{"compound": "A-type La2O3", "system": "La vacancy (V(La)), charge 0, spin 1/2, about C1 symmetry, nucleus: La with 7 O at 2.27 to 2.93 Å, 4.74 Å from the atom with the most spin", "method": "DD-PBE0 on HSE06 geometries", "remark": "a lower, rearranged state exists; the state is in doubt; the isotropic part lacks core polarization", "isotropic part of the ¹³⁹La hyperfine tensor [MHz]": 2.70, "anisotropic ¹³⁹La hyperfine coupling constant b (A∥ = a + 2b) [MHz]": 0.53}